{"formula": "wurtzite AlN", "sg": "P63mc", "case": "Sc migration by the vacancy mechanism, path: the lowest for long-range travel within one plane, on Al's site, paired with a vacancy of Al, charge -3", "xc": "DFT-PBEsol", "remark": "not checked against measurements", "E_m [eV]": 2.30}
{"formula": "H3PO4-mediated Ge–O bond scission in the SiGe model cluster GeH2(SiH3)-OH in water", "case": "3 further explicit waters, etchant at 1 mol/L, associative path", "xc": "ωB97M-V/SMD//B3LYP-D4", "remark": "this method missed its lab check", "Gibbs free energy of activation ΔG‡ at 25 °C for the greatest climb from the reactants or any previously reached minimum [kJ/mol]": 46.4, "log10 k (Eyring, per bond, k in s⁻¹, 25 °C, 1 M etchant)": 4.7, "decimal logarithm of the second-order Eyring rate coefficient per bond in dm³ mol⁻¹ s⁻¹ at 25 °C and infinite dilution": 4.7}
{"formula": "H⁻ + AlH2·THF channel in gas-phase DEA to the adduct AlH3·THF", "case": "thf: tetrahydrofuran", "xc": "r2SCAN-D4//ωB97X-D3(BJ)", "remark": "not checked against measurements", "thermochemical threshold E_th(0 K) [eV]": 2.84}
{"formula": "wurtzite-structure Al0.75Sc0.25N containing 8.33 at.% magnesium and 8.33 at.% zirconium relative to total cations", "case": "stress-free, one quasi-random Al28Sc12Zr4Mg4N48 cell", "xc": "DFT-HSE06", "remark": "the same calculation in r2SCAN+rVV10 missed its lab check", "k_t^2 [%]": 25.0}
{"formula": "gaseous SbF3⁺", "case": "doublet, cation of: antimony trifluoride", "xc": "ωB97X-D3(BJ)", "central atom–ligand distance d(Sb–F) [Å]": 1.838, "minimum bond angle θ(F–Sb–F) [degrees]": 105, "largest fluorine–antimony–fluorine bond angle [degrees]": 106}
{"formula": "amorphous HfO2 with 6.7 OH per nm²", "case": "reaction O-[C3H9Si]* + HfCpCl3 → O-Hf(C5H5)Cl2* + [C3H9Si]Cl (HfCpCl3 = trichloro(cyclopentadienyl)hafnium) at a full inhibitor layer of (dimethylamino)trimethylsilane (bound by SiMe3(NMe2) + H* → SiC3H9* + C2H7N; 2.5 per nm²), 1.19 nm² cell, gas at 10 Pa", "xc": "transition-state theory on rev-vdW-DF2//r2SCAN+rVV10", "remark": "not checked against measurements; from a constrained structure, not a true saddle; one patch of a glass that a learned potential made; the products lie above the transition state; with estimated vibrations", "log10(r_net / s⁻¹) per site at 150 °C, competing reactions neglected": -5.0, "log10(r_net / s⁻¹) per site at 250 °C, competing reactions neglected": -4.5, "log10(r_net / s⁻¹) per site at 350 °C, competing reactions neglected": -4.0}
{"formula": "organosilicate glass (SiCOH) with CH3/Si = 2/3 (Si27C18O45H54 model)", "case": "reaction Si-CH3 + HBr → Si-Br + CH4 of one molecule with one Si-CH3 bond, at one 1.85 Å bond picked for a low transition state, with the attacked Si bonded to 3 O and 1 C, and the leaving C to 3 H and 1 Si at angles of 110°, 111° and 112° to the bond", "xc": "rev-vdW-DF2 on r2SCAN+rVV10 geometries", "remark": "the same calculation in r2SCAN+rVV10 missed its lab check on reaction energies; the glass is a bond-switching model", "reaction energy (relative to the gas-phase molecule and pristine glass, by-product in the gas phase, negative if exothermic) [eV]": -1.02}
{"formula": "gaseous GaH2(NMe2)", "case": "name: (dimethylamido)dihydridogallium", "xc": "binary-encounter-Bethe (BEB) theory on Hartree-Fock orbitals with an ωB97M-V threshold", "remark": "not checked against measurements", "peak total electron-impact ionisation cross-section [Å²]": 11.5, "electron impact energy at maximum σ_ion [eV]": 74}
{"formula": "adsorbed SiH3N(CH3)2 on NiSi(111) (mixed Ni/Si termination, 2.6 Si/nm² preadsorbed)", "case": "1.16 nm² cell", "xc": "optB88-vdW//rev-vdW-DF2", "remark": "the same calculation in rev-vdW-DF2 missed its lab check on clean surfaces; an adsorbed state may be short-lived; it may split as it lands", "ΔE_ads relative to the clean surface (positive = weaker adsorption) [eV]": 0.29}
{"formula": "reaction TiCpCl2* → TiCpCl* + Cl* on Al-terminated Al3Ti(110)", "xc": "harmonic transition-state theory on RPBE//rev-vdW-DF2", "log10(k_f/s⁻¹) at 200 °C": 10.3, "log10(k_f/s⁻¹) at 300 °C": 10.7, "log10(k_f/s⁻¹) at 400 °C": 11.1, "log10 k_b (s⁻¹ per site, unit coverages) at 300 °C": 11.3}
{"formula": "gas-phase reaction MoH2Cp2 + HOSiH2OSiH2OH → MoH(OSiH2OSiH2OH)Cp2 + H2", "case": "second reactant: a molecular model of a pair of neighbouring silanols; surface modeled: silica", "xc": "ωB97X-D3(BJ)", "reaction entropy ΔS_r (298 K, 1 bar) [J/(mol K)]": -77.5, "change in zero-point energy on reaction [kJ/mol]": -13.8}
{"formula": "gaseous Ru(CO)3(N2)⁻", "case": "doublet, anion of: tricarbonyl(dinitrogen)ruthenium", "xc": "ωB97X-D3(BJ)", "Hirshfeld charge of the ruthenium atom [e]": 0.05, "lowest Hirshfeld charge on any carbonyl ligand [e]": -0.30, "highest Hirshfeld charge on any carbonyl ligand [e]": -0.28, "Hirshfeld charge on the dinitrogen ligand [e]": -0.17, "Hirshfeld spin population on the Ru atom": 0.35, "min. Hirshfeld spin pop., single carbonyl ligand": 0.11}